We ran DFT (r2SCAN) on V_O with added N near the a-SiO2/a-InGaZnO4 interface (3.3 Å deep in a-InGaZnO4, measured from interface 1) (remark: one site in one model; includes a wider rearrangement of the stack; a lower structure may be missing; not checked against measurements) and found that its nitrogen binding energy (positive when bound, relative to the free atom) for a charge-conserving reaction at q = +2 is 1.48 eV and its nitrogen binding energy (positive when bound, relative to the free atom) for E_F at the bottom of the conduction band of amorphous InGaZnO4 is 3.21 eV.
When an O vacancy with added N near the interface of amorphous HfO2 on amorphous InGa3Zn2O8 (0.7 Å into the amorphous InGa3Zn2O8 from interface 1) is calculated with hybrid DFT (HSE06) (remark: one site in one model; a nearby site is lower; a lower state of another sort isn't counted; a lower structure may be missing; includes a wider rearrangement of the stack; not checked against measurements), the nitrogen binding energy (positive when bound, relative to the free atom) for a charge-conserving reaction at q = +2 is 3.19 eV, the dissociation energy for release of a free N atom, E_F = E_VBM of a-InGa3Zn2O8 is 7.67 eV and the N binding energy with E_F at midgap of a-InGa3Zn2O8 (free-atom reference, positive = bound) is 4.81 eV.